## ferroelectric lithium niobate [R3c], substitutional Ag on the Li site (Ag_Li), 1 in 8
mBEEF results
remark: doubtful: it includes the strain energy of another functional's geometry
substitution energy: 4.38 eV

## RhSrZn, (100)-cut slab, about 9 Å thick (on the ordered crystal's own axes)
r2SCAN meta-GGA results
remark: doubtful
average DOS within approximately ±0.2 eV of the Fermi level: 0.317 states/eV per atom